formula; space group; system; theory; remark; defect formation energy [eV]
Y3Ru2Al9; Immm; neutral Al vacancy (8-fold site), 28-atom cell, from the pure elements; MS1; doubtful: it includes the strain energy of another functional's geometry; 2.24
dimagnesium silicate; I-42d, no. 122; neutral vacancy on the O sublattice, pure-element reservoirs, 56-atom supercell; HSE06; -; 6.27
Ta5W4Pd; P4/mmm, no. 123; neutral vacancy on the Ta sublattice (next to 4 Pd, 6 Ta and 4 W), pure-element reservoirs, 40-atom supercell; PBEsol; -; 2.37
Pd8Si2P; P-1, no. 2; neutral Pd on the Si site, pure-element reservoirs, 33-atom supercell; PET-OMat-S (machine-learned potential); -; 2.70
Zr3Co8Zn; Cm, no. 8; neutral Co on the Zr site (next to 12 Co and 4 Zr), pure-element reservoirs, 36-atom supercell; r2SCAN; -; 0.56
GaAl6PAs6; R3m, no. 160; neutral vacancy on the As sublattice (site 2 of 6), pure-element reservoirs, 42-atom supercell; PBEsol+D3(BJ); doubtful: it includes the strain energy of another functional's geometry; 4.08
LiTl2FeF6; Fm-3m, no. 225; neutral F self-interstitial, pure-element reservoirs, 30-atom supercell; r2SCAN; doubtful: the cell isn't fully relaxed; 0.19
Nb3Ru5B2; P4/mbm, no. 127; neutral vacancy on the Nb sublattice (8-fold site), pure-element reservoirs, 40-atom supercell; PBEsol; doubtful; 2.88
FePt4Ni4; I4/mmm, no. 139; neutral vacancy on the Ni sublattice, pure-element reservoirs, 27-atom supercell; PBEsol; -; 1.71
ZrNbMoN3; P-3m1, no. 164; neutral Mo on the Nb site, pure-element reservoirs, 48-atom supercell; SG4; doubtful: it includes the strain energy of another functional's geometry; 1.86
Al8As7Sb; Cm; neutral As vacancy (site 1 of 7), 48-atom cell, from the pure elements; PBEsol; doubtful; 3.62
ZrTi3C2Se2; P3m1, no. 156; neutral Se self-interstitial, pure-element reservoirs, 32-atom supercell; r²SCAN+D3(BJ); -; 6.44
Mo2SSeTe2; Pm; neutral S-on-Mo antisite (next to 1 S, 1 Se and 4 Te), 36-atom cell, from the pure elements; rVV10; -; 3.73
SrLa3Ti4O12; Pmm2, no. 25; neutral vacancy on the La sublattice (site 1 of 3), pure-element reservoirs, 40-atom supercell; PBEsol; -; 2.55
CuAlTiS4; Imma, no. 74; neutral vacancy on the S sublattice (next to 1 Al, 1 Cu and 2 Ti), pure-element reservoirs, 28-atom supercell; r2SCAN; -; 2.91
Ti6Sn2O; Fm-3m, no. 225; neutral Ti self-interstitial, pure-element reservoirs, 36-atom supercell; SevenNet-l3i5 (machine-learned potential); -; 3.76